Crystal, Space group, System, Method, Remark, Result
Mg2SnGeO6, R3, +0.75% shear strain between [0001] and [11-20], RPBE, doubtful: it includes the strain energy of another functional's geometry, E_strain 0.156 meV atom⁻¹
Bi2Te2Se, -, "sheet, +2.4% biaxial strain in its plane", PBEsol, -, E_strain 8.264 meV atom⁻¹; mean normal membrane stress (tension positive) 1.695 N/m
C2Na2Pd, No. 164, "ε_biax = +2% in the (0001) plane, all other strains zero", PET-OMat-S (machine-learned potential), -, "E_strain 2.967 meV atom⁻¹; average in-plane normal stress (+ tensile, − compressive) 1.199 GPa"
GeO4Si, No. 82, "ε_[100] = -3%, uniaxial", PBE, -, "E_strain 2.928 meV atom⁻¹; σ (uniaxial, tension positive) -1.593 GPa"
alpha-cesium tin triiodide, -, "ε_[111] = +1.2%, uniaxial", r2SCAN, -, "E_strain 0.303 meV atom⁻¹; σ (uniaxial, tension positive) 0.167 GPa"
C4Si3Sn, No. 215, "uniaxially strained by -3.6% along [111], zero transverse strain", r2SCAN, -, "E_strain 23.65 meV atom⁻¹; σ (uniaxial, tension positive) -18.43 GPa"
B2 nickel monoaluminide, No. 221, -1.5% (111) biaxial strain, PET-MAD-S 1.6 (machine-learned potential), -, "E_strain 6.209 meV atom⁻¹; average in-plane normal stress (+ tensile, − compressive) -5.794 GPa"
Pb5SSe4, No. 71, "ε_[001] = +3.6%, uniaxial", PBE, -, "E_strain 6.402 meV atom⁻¹; σ (uniaxial, tension positive) 1.955 GPa"
AlCu, P-6m2, -1% uniaxial strain along [1-100], EAM (force field), -, "E_strain 0.528 meV atom⁻¹; σ (uniaxial, tension positive) -1.307 GPa"
AlInN2, No. 156, "ε_[0001] = +3%, uniaxial", PBE, -, "E_strain 9.948 meV atom⁻¹; σ (uniaxial, tension positive) 8.288 GPa"
AuIn2Ni, No. 10, +1.5% (100) biaxial strain, PET-OMat-S (machine-learned potential), -, "E_strain 3.078 meV atom⁻¹; average in-plane normal stress (+ tensile, − compressive) 1.622 GPa"
SiC, Amm2, "+3% biaxial strain in the (001) plane, other dimensions held", PBE, -, "E_strain 25.68 meV atom⁻¹; average in-plane normal stress (+ tensile, − compressive) 11.46 GPa"